Calculated properties

With rev-vdW-DF2, we obtain for the band of the O-H stretch of weakly hydrogen-bonded OH bonded to Si (the higher in wavenumber of 2 such; 2 modes per cell) at the reacting site before the step O-H* + Si(nPr)(OMe)3 → O-Si(OMe)3* + C3H8 on Q³ α-cristobalite SiO2(101) surface (4.9 SiOH nm⁻²) (computational cell 1.6 nm² in area) (remark: such values missed their lab check in r2SCAN+rVV10) an intensity-weighted mean harmonic frequency of 3623 1/cm.